| compound | space group | theory | largest spin moment on one atom [μB] |
|---|---|---|---|
| NiZnTi2O6 | R3 | PW91 | 1.512 |
| Mn2 O6 Re1 | P4₂/mnm | PBE+U | 4.210 |